| Compound | Space group | Functional | Result |
|---|---|---|---|
| Sc5In2N7 | I4/mmm | GGA-PBEsol | lattice parameter a 3.195 Å; lattice parameter c 31.89 Å; density 5.638 g/cm^3; mean NN distance 2.232 Å; distance from indium to the closest atom in its first coordination shell 2.259 Å; maximum first-shell In–neighbour separation r_max 2.345 Å |
| CeB3C3 | R3m | GGA-PBEsol | lattice parameter a 6.023 Å; lattice parameter c 6.291 Å; density 5.257 g/cm^3; mean NN distance 1.667 Å |